compound	case	theory	remark	bond strength (BDE, 0 K) [eV]
splitting of a free RuF2Cl molecule into neutral RuF2 and Cl fragments	-	r2SCAN-D4//ωB97X-D3(BJ)	not checked against measurements	2.76
the gas-phase dissociation Ru(CO)3(NCMe) → Ru(CO)3 + MeCN	NCMe: acetonitrile	ωB97M-V//ωB97X-D3(BJ)	not checked against measurements	1.35
splitting of a free HfO(OH)2 molecule into neutral Hf(OH)2 and O fragments	-	ωB97M-V//ωB97X-D3(BJ)	not checked against measurements	6.78
splitting of a free CHF2CN molecule into neutral CHFCN and F fragments	parent molecule: difluoroacetonitrile	CCSD(T)//ωB97X-D3(BJ)	not checked against measurements	4.57
the gas-phase dissociation Zr(NMe2)2(OH) → Zr(NMe2)(OH) + NMe2	-	ωB97M-V//ωB97X-D3(BJ)	not checked against measurements; a ground state's spin is unsure; spin-contaminated	3.91
the gas-phase dissociation Rh(CO)3(NO) → Rh(CO)2(NO) + CO	-	PBE0-D3(BJ)//ωB97X-D3(BJ)	not checked against measurements	1.03
the gas-phase dissociation TiCl2(OtBu) → TiCl(OtBu) + Cl	-	PBE0-D3(BJ)//ωB97X-D3(BJ)	not checked against measurements	4.74
splitting of a free AsH2(OH) molecule into neutral AsH(OH) and H fragments	-	PBE0-D3(BJ)//ωB97X-D3(BJ)	not checked against measurements	2.83